Calculated properties

tetragonal Al2GeS(110) surface in I-42d, No. 122, slab thickness = 3.9 Å / DFT-PBEsol / calculated min. direct gap 1.532 eV
orthorhombic Ga3NPAs(010) surface in Imm2, No. 44, slab thickness = 5.5 Å / HSEsol / calculated min. direct gap 0.639 eV
orthorhombic MgHf2O5(001) surface in Cmcm, No. 63, slab thickness = 10.4 Å / HSE06@PBE / calculated min. direct gap 5.378 eV
SnGe2Si2 in C2/m, (001) surface, 11.0 Å film, hydrogen-capped / DFT-PBEsol / calculated min. direct gap 0.665 eV
rhombohedral ordered SnS0.5Se1.5 in R-3m, No. 166 / HSEsol / calculated min. direct gap 1.197 eV
tetragonal LiAlH4(001) surface in I4_1/a, No. 88, slab thickness = 7.8 Å / HSEsol / calculated min. direct gap 5.330 eV
tetragonal KHI2(100) surface in I4/mcm, No. 140, slab thickness = 7.9 Å / DFT-PBEsol / calculated min. direct gap 4.284 eV
monoclinic K2CaSn2S4(010) surface in C2/m, No. 12, slab thickness = 6.0 Å / hybrid DFT (HSE06) / calculated min. direct gap 2.629 eV